Relaxed structures from a DFT study of S on P's site next to a vacancy of Ga in GaP (F-43m)

They can include metastable forms and reference structures, such as a clean host or a free molecule. Learned potentials proposed many of the starting structures, and made any amorphous part.

A periodic cell (Ga127P127S, charge -1, net moment 1 μB), relaxed in r2SCAN:
255
Lattice="-10.9039 10.9039 10.9039 10.9039 -10.9039 10.9039 10.9039 10.9039 -10.9039" pbc="T T T"
P 9.542 12.263 -9.539
Ga 8.181 10.894 -8.174
P 9.541 9.529 -6.816
P 6.817 12.265 -6.816
Ga 13.606 8.146 -5.475
Ga 8.176 8.162 -5.451
Ga 5.452 10.903 -5.451
Ga 10.899 10.893 -5.454
Ga 5.46 5.457 -5.448
P 6.808 4.087 -4.082
P 17.713 4.091 -4.092
P 4.086 6.819 -4.086
P 9.548 6.788 -4.112
P 14.984 6.808 -4.097
P 6.815 9.538 -4.089
P 12.265 9.528 -4.097
P 4.092 12.269 -4.091
P 9.538 12.263 -4.089
Ga 13.615 5.432 -2.752
Ga 5.45 2.733 -2.726
Ga 16.359 2.726 -2.722
Ga 2.725 5.461 -2.719
Ga 8.174 5.456 -2.737
Ga 5.448 8.183 -2.722
Ga 10.894 8.159 -2.745
Ga 2.72 10.917 -2.721
Ga 8.171 10.902 -2.722
Ga 5.451 13.636 -2.727
Ga 2.729 16.361 -2.718
P 1.361 1.361 -1.36
P 12.267 1.365 -1.361
P 17.722 1.361 -1.359
P 4.083 4.091 -1.357
P 9.54 4.089 -1.369
P 14.989 4.091 -1.368
P 1.362 6.828 -1.353
P 6.814 6.817 -1.362
P 12.266 6.806 -1.376
P 4.085 9.55 -1.36
P 9.541 9.534 -1.37
P 1.379 12.286 -1.361
P 6.807 12.267 -1.358
P 4.095 14.991 -1.37
P 1.357 17.71 -1.357
Ga 10.904 0.001 0.001
Ga 16.363 -0.005 0.009
Ga 2.723 2.726 0.003
Ga 8.178 2.728 -0.005
Ga 13.632 2.726 0.001
Ga -0.002 5.458 0.002
Ga 5.449 5.456 0
Ga 10.902 5.45 -0.006
Ga 2.722 8.2 0.014
Ga 8.174 8.181 -0.001
Ga 13.629 8.173 -0.009
Ga 5.432 10.918 0.016
Ga 10.901 10.9 -0.005
Ga 0.006 10.969 0.028
Ga 8.172 13.632 0.001
Ga 2.674 13.715 0.035
Ga 5.44 16.359 -0.003
Ga 2.726 19.066 -0.001
Ga 0.003 21.798 0.004
Ga 0.062 16.297 0.055
P 12.265 -1.362 1.365
P 4.088 1.359 1.361
P 9.537 1.363 1.363
P 14.995 1.363 1.365
P 1.36 4.091 1.365
P 6.813 4.089 1.362
P 12.268 4.092 1.363
P -1.362 6.825 1.365
P 4.086 6.821 1.365
P 9.54 6.815 1.36
P 6.811 9.547 1.363
P 12.267 9.538 1.358
P 1.359 9.571 1.382
P -1.351 12.326 1.376
P 4.061 12.291 1.365
P 1.227 14.842 1.439
P 6.808 14.993 1.363
P -1.361 17.686 1.366
P 4.065 17.692 1.37
P 1.361 20.433 1.364
Ga 2.627 16.27 2.649
Ga 10.901 -2.727 2.727
Ga 16.363 -2.734 2.734
Ga 2.723 -0.01 2.722
Ga 8.172 -0.004 2.724
Ga 13.63 0.001 2.729
Ga 0 2.724 2.727
Ga 5.449 2.724 2.723
Ga 10.904 2.726 2.726
Ga 16.358 2.727 2.728
Ga -2.725 5.458 2.725
Ga 2.725 5.455 2.726
Ga 8.179 5.45 2.725
Ga 13.634 5.456 2.726
Ga 0.001 8.191 2.728
Ga 5.457 8.178 2.727
Ga 10.904 8.177 2.724
Ga 8.178 10.905 2.727
Ga -2.699 10.969 2.732
Ga 5.442 13.627 2.727
Ga -0.006 19.052 2.721
Ga 2.747 10.906 2.751
Ga -2.671 16.297 2.789
P -1.287 14.842 3.954
P 12.266 -4.088 4.09
P 4.08 -1.376 4.088
P 9.535 -1.366 4.09
P 14.993 -1.363 4.089
P 1.362 1.358 4.089
P 6.81 1.359 4.088
P 12.266 1.365 4.09
P -1.362 4.091 4.087
P 4.087 4.089 4.088
P 9.54 4.088 4.09
P 14.997 4.094 4.09
P -4.079 6.828 4.089
P 1.363 6.82 4.089
P 6.817 6.814 4.09
P 12.267 6.816 4.089
P 4.101 9.536 4.103
P 9.542 9.542 4.088
P -1.345 9.571 4.086
S 1.376 12.248 4.103
P -4.088 12.287 4.106
P 6.816 12.269 4.09
P 4.053 14.978 4.066
P -4.084 17.71 4.084
P 1.347 17.678 4.074
Ga 5.444 -0.009 5.449
Ga -2.724 2.726 5.45
Ga -2.713 8.2 5.449
Ga -5.448 10.917 5.447
Ga -2.692 13.715 5.4
Ga -0.078 16.27 5.354
Ga 5.425 16.336 5.438
Ga 10.903 -5.448 5.456
Ga 8.168 -2.731 5.452
Ga 13.629 -2.723 5.455
Ga 10.899 0.001 5.453
Ga 2.724 2.723 5.451
Ga 8.175 2.723 5.453
Ga 13.63 2.731 5.456
Ga 5.453 5.449 5.452
Ga -5.446 5.461 5.452
Ga -0.001 5.455 5.451
Ga 10.906 5.45 5.456
Ga 2.731 8.173 5.458
Ga 8.184 8.176 5.453
Ga 0.024 10.906 5.474
Ga 5.466 10.901 5.459
Ga 2.734 13.607 5.461
P 12.267 -6.81 6.82
P 9.539 -4.081 6.821
P 6.813 -1.363 6.818
P 12.267 -1.358 6.816
P 4.088 1.36 6.815
P 9.54 1.365 6.815
P -4.084 4.091 6.81
P 1.361 4.089 6.814
P 6.815 4.09 6.815
P 12.268 4.091 6.819
P -6.813 6.819 6.813
P -1.362 6.821 6.813
P 4.092 6.811 6.819
P 9.543 6.815 6.815
P -4.087 9.55 6.812
P 1.376 9.535 6.828
P 6.823 9.537 6.821
P -6.817 12.269 6.818
P -1.362 12.291 6.788
P 4.097 12.254 6.824
P 1.34 14.979 6.78
Ga 10.905 -8.177 8.181
Ga 8.174 -5.448 8.178
Ga 5.445 -2.731 8.172
Ga 10.903 -2.71 8.188
Ga 2.722 -0.009 8.171
Ga 8.178 0.007 8.185
Ga -0.004 2.724 8.176
Ga 5.453 2.726 8.18
Ga 10.899 2.73 8.189
Ga 2.726 5.449 8.18
Ga 8.185 5.449 8.184
Ga -2.727 5.456 8.176
Ga -5.449 8.183 8.175
Ga 0 8.177 8.184
Ga 5.458 8.173 8.185
Ga 10.911 8.17 8.186
Ga -8.177 10.903 8.179
Ga -2.711 10.918 8.159
Ga 2.733 10.901 8.193
Ga 8.186 10.898 8.186
Ga 0.001 13.627 8.169
P 9.539 -6.811 9.542
P 6.817 -4.08 9.544
P 4.091 -1.363 9.54
P 1.362 1.359 9.537
P 6.821 1.372 9.547
P -1.365 4.089 9.54
P 4.088 4.09 9.542
P 9.548 4.105 9.543
P -4.089 6.817 9.54
P 1.363 6.814 9.544
P 6.817 6.812 9.544
P -6.816 9.538 9.542
P -1.364 9.547 9.538
P 4.094 9.537 9.549
P 9.542 9.532 9.547
P -4.085 12.267 9.534
P 9.55 -1.338 9.559
Ga 8.181 -8.178 10.907
Ga 5.451 -5.448 10.9
Ga 8.181 -2.707 10.908
Ga 5.458 0.007 10.905
Ga 2.726 2.723 10.902
Ga 8.193 2.751 10.92
Ga 5.457 5.449 10.912
Ga -0.002 5.45 10.906
Ga -2.728 8.181 10.901
Ga 2.727 8.176 10.911
Ga 8.195 8.154 10.921
Ga -5.449 10.902 10.898
P 6.815 -6.811 12.266
P 4.095 -4.081 12.266
P 6.832 -1.338 12.276
P -1.364 1.363 12.264
P 4.088 1.365 12.267
P 1.363 4.088 12.267
P 6.817 4.105 12.275
P -1.366 6.815 12.267
P 4.088 6.815 12.27
P -4.097 9.533 12.268
P 6.82 9.532 12.269
Ga 5.461 -2.71 13.63
Ga 2.727 0.001 13.626
Ga 0 2.726 13.63
Ga 5.463 2.73 13.626
Ga -2.733 5.45 13.629
Ga 2.729 5.45 13.633
Ga -5.472 8.159 13.621
P 4.089 -1.358 14.993
P 1.364 1.365 14.993
P -1.364 4.092 14.995
P 4.092 4.091 14.995
P -4.102 6.806 14.993
Ga 2.728 -2.723 16.355
Ga 0.002 0.001 16.357
Ga -2.726 2.726 16.359
Ga 2.729 2.731 16.357
P 1.362 -1.363 17.72
P -1.362 1.363 17.722

A periodic cell (Ga127P127S, charge -2), relaxed in r2SCAN:
255
Lattice="-10.9039 10.9039 10.9039 10.9039 -10.9039 10.9039 10.9039 10.9039 -10.9039" pbc="T T T"
P 9.541 12.263 -9.54
Ga 8.179 10.895 -8.173
P 9.54 9.532 -6.815
P 6.814 12.265 -6.814
Ga 13.606 8.154 -5.475
Ga 10.897 10.895 -5.454
Ga 5.464 5.458 -5.449
Ga 8.172 8.165 -5.449
Ga 5.445 10.906 -5.445
P 4.087 6.818 -4.086
P 9.546 6.812 -4.093
P 14.983 6.809 -4.098
P 6.811 9.542 -4.086
P 12.265 9.535 -4.093
P 4.084 12.268 -4.082
P 9.537 12.265 -4.087
Ga 13.613 5.432 -2.754
Ga 5.457 2.737 -2.735
Ga 16.357 2.724 -2.724
Ga 2.724 5.462 -2.719
Ga 8.172 5.458 -2.742
Ga 5.443 8.186 -2.718
Ga 10.892 8.173 -2.735
Ga 2.702 10.927 -2.702
Ga 8.167 10.905 -2.719
Ga 5.443 13.641 -2.721
Ga 2.728 16.361 -2.713
P 1.363 1.361 -1.363
P 12.266 1.364 -1.365
P 17.72 1.361 -1.361
P 4.086 4.09 -1.361
P 9.54 4.09 -1.373
P 14.986 4.088 -1.37
P 1.36 6.827 -1.355
P 6.812 6.818 -1.362
P 12.264 6.807 -1.375
P 9.539 9.543 -1.361
P 4.079 9.55 -1.357
P 6.802 12.269 -1.355
P 4.084 14.988 -1.36
P 1.355 17.709 -1.353
P 1.354 12.275 -1.335
Ga 10.905 0 -0.002
Ga 16.362 -0.007 0.008
Ga 2.725 2.727 0
Ga 8.18 2.729 -0.009
Ga 13.629 2.724 -0.002
Ga 10.9 5.45 -0.009
Ga -0.004 5.461 0.003
Ga 5.447 5.458 0
Ga 16.351 5.452 -0.006
Ga 2.709 8.206 0.02
Ga 8.171 8.182 0
Ga 13.628 8.171 -0.01
Ga 5.423 10.92 0.02
Ga 8.168 13.633 0.003
Ga 5.435 16.361 -0.005
Ga 2.728 19.069 -0.005
Ga 0.004 21.799 0.002
Ga 2.642 13.722 0.055
Ga 0.07 16.285 0.071
P 6.816 -1.361 1.362
P 12.267 -1.364 1.364
P 4.09 1.361 1.36
P 9.541 1.365 1.362
P 14.993 1.362 1.364
P 1.361 4.091 1.364
P 6.814 4.09 1.361
P 12.264 4.089 1.362
P -1.364 6.826 1.362
P 4.083 6.822 1.364
P 9.539 6.815 1.361
P 14.99 6.813 1.362
P 6.808 9.547 1.364
P 1.337 9.577 1.367
P 4.052 12.292 1.367
P 6.804 14.993 1.363
P -1.358 17.688 1.369
P 4.084 17.716 1.368
P 1.362 20.436 1.363
P -1.24 12.391 1.487
P 1.238 14.869 1.487
Ga 2.642 16.301 2.634
Ga 10.902 -2.727 2.729
Ga 16.365 -2.736 2.738
Ga 2.723 -0.009 2.72
Ga 8.177 0.001 2.725
Ga 13.629 0.001 2.731
Ga -0.001 2.724 2.726
Ga 5.452 2.724 2.725
Ga 10.903 2.726 2.728
Ga 16.356 2.727 2.728
Ga 8.179 5.45 2.727
Ga -2.724 5.461 2.723
Ga 2.726 5.454 2.728
Ga 13.629 5.452 2.725
Ga 0.001 8.197 2.728
Ga 5.453 8.176 2.728
Ga 10.906 8.177 2.725
Ga 2.728 10.902 2.741
Ga 8.175 10.904 2.728
Ga 5.433 13.628 2.728
Ga -0.003 19.052 2.723
Ga -2.656 16.285 2.797
P -1.24 14.869 3.965
P 12.268 -4.088 4.09
P 4.084 -1.369 4.088
P 9.537 -1.365 4.091
P 14.992 -1.363 4.09
P 1.361 1.359 4.088
P 6.814 1.362 4.091
P 12.265 1.364 4.093
P -1.363 4.091 4.087
P 4.089 4.088 4.09
P 9.541 4.089 4.093
P 14.994 4.092 4.091
P -4.082 6.827 4.087
P 1.362 6.817 4.088
P 6.816 6.813 4.092
P 12.267 6.815 4.091
P 4.093 9.536 4.098
P 9.541 9.54 4.09
P -1.36 9.577 4.064
P -4.062 12.275 4.081
S 1.379 12.25 4.106
P 6.812 12.268 4.088
P 4.052 14.989 4.064
P -4.079 17.709 4.082
P 1.354 17.691 4.081
Ga 5.445 -0.007 5.45
Ga -2.707 8.206 5.436
Ga -5.429 10.927 5.429
Ga -2.671 13.722 5.369
Ga -0.092 16.301 5.369
Ga 5.423 16.336 5.436
Ga 10.902 -5.452 5.452
Ga 8.167 -2.733 5.451
Ga 13.627 -2.72 5.459
Ga 10.897 0.002 5.461
Ga -2.726 2.727 5.452
Ga 2.725 2.721 5.452
Ga 8.179 2.722 5.461
Ga 13.627 2.732 5.461
Ga 5.458 5.444 5.459
Ga -5.446 5.462 5.451
Ga 0.001 5.454 5.452
Ga 10.908 5.45 5.461
Ga 2.73 8.17 5.457
Ga 8.185 8.171 5.459
Ga 0.014 10.902 5.454
Ga 5.459 10.899 5.457
Ga 2.728 13.615 5.454
Ga 8.175 13.628 5.452
P 12.268 -6.811 6.817
P 9.539 -4.091 6.813
P 6.811 -1.365 6.814
P 12.265 -1.358 6.821
P 4.088 1.362 6.815
P 9.54 1.364 6.824
P -4.088 4.09 6.813
P 1.363 4.088 6.816
P 6.819 4.087 6.824
P 12.266 4.089 6.824
P -6.813 6.818 6.814
P -1.363 6.822 6.809
P 4.094 6.81 6.82
P 9.542 6.81 6.824
P 1.372 9.536 6.82
P 6.82 9.536 6.82
P -4.084 9.55 6.806
P -6.809 12.268 6.81
P -1.36 12.292 6.779
P 4.093 12.258 6.82
P -4.086 14.988 6.81
P 1.337 14.989 6.779
P 6.808 14.992 6.809
Ga -2.707 10.92 8.15
Ga 10.906 -8.176 8.179
Ga 8.171 -5.452 8.174
Ga 5.443 -2.733 8.17
Ga 10.892 -2.717 8.183
Ga 2.723 -0.007 8.172
Ga 8.172 -0.002 8.191
Ga -0.002 2.724 8.179
Ga 5.461 2.714 8.188
Ga 10.9 2.729 8.208
Ga 2.732 5.444 8.185
Ga 8.198 5.431 8.205
Ga -2.727 5.458 8.174
Ga -5.445 8.186 8.17
Ga 0.002 8.176 8.18
Ga 5.462 8.167 8.189
Ga 10.915 8.168 8.188
Ga -8.171 10.906 8.172
Ga 2.73 10.899 8.186
Ga 8.185 10.897 8.185
Ga 0.001 13.628 8.159
P 9.539 -6.812 9.541
P 6.812 -4.09 9.538
P 4.087 -1.365 9.538
P 9.546 -1.358 9.544
P 1.364 1.362 9.541
P -1.366 4.09 9.541
P 4.097 4.087 9.546
P -4.089 6.818 9.538
P 1.365 6.813 9.543
P 6.822 6.807 9.549
P -6.813 9.542 9.538
P -1.363 9.547 9.534
P 4.094 9.536 9.546
P 9.542 9.532 9.546
P -4.082 12.269 9.529
P 6.824 1.371 9.551
P 9.546 4.083 9.572
Ga 8.179 -8.178 10.906
Ga 8.172 -2.71 10.898
Ga -0.002 0.001 10.904
Ga 5.464 -0.002 10.898
Ga 2.734 2.722 10.906
Ga 0 5.45 10.906
Ga 5.479 5.431 10.925
Ga -2.727 8.182 10.898
Ga 2.732 8.171 10.912
Ga 8.198 8.151 10.925
Ga -5.446 10.905 10.894
Ga 10.811 0.083 10.959
Ga 8.248 2.655 10.975
P 6.814 -6.812 12.266
P 1.364 -1.365 12.264
P 6.818 -1.358 12.272
P -1.365 1.365 12.267
P 4.097 1.364 12.267
P 1.366 4.089 12.267
P 6.845 4.083 12.273
P -1.366 6.815 12.266
P 4.097 6.81 12.269
P 6.819 9.532 12.269
Ga 8.233 0.083 13.538
Ga 5.457 -2.717 13.619
Ga 2.735 0.002 13.624
Ga 0.001 2.726 13.63
Ga 5.481 2.729 13.627
Ga -2.735 5.45 13.627
Ga 2.734 5.45 13.634
Ga -5.461 8.173 13.619
P 4.095 -1.358 14.992
P 1.366 1.364 14.992
P -1.365 4.089 14.991
P 4.097 4.089 14.992
P -4.102 6.807 14.991
Ga 2.732 -2.72 16.353
Ga 0.005 0.001 16.355
Ga 2.735 2.732 16.354
P 1.363 -1.363 17.719
P -1.362 1.362 17.72
